Computed values

[DFT-HSE06] C6H11NO (C2/c, No. 15): computed bandgap energy = 6.06 eV
[DFT-HSE06] WO3 (P63/mcm): computed bandgap energy = 2.39 eV; vs measured: WO3 (P21/c): band gap = 2.6 eV (bulk)
[DFT-HSE06] PrDyO2(OH)2 (Pm) (remark: 4f levels left out): computed bandgap energy = 5.37 eV
[DFT-r2SCAN] AlRu4Zr5 (P4/mmm, No. 123): computed bandgap energy = 0.00 eV
[DFT-r2SCAN] C2Fe2La (I4/mmm, No. 139): computed bandgap energy = 0.00 eV
[DFT-HSE06] CuFeNiRh (F-43m, No. 216): computed bandgap energy = 0.00 eV
[DFT-HSE06] Pb5RaS6 (C2/m, No. 12): computed bandgap energy = 1.62 eV
[DFT-HSE06] Na2Np2S6U (C2/m, No. 12): computed bandgap energy = 1.52 eV